First-principles data

orthorhombic BaO₂ in Cmcm, No. 63
functional: HSE06 hybrid DFT
theoretical band gap: 4.20 eV